Computed values

formula, space group, case, functional, work function [eV]
SrNi₂Ge₂, No. 139, "(101) facet, thickness t = 11.5 Å", r²SCAN+rVV10, 4.52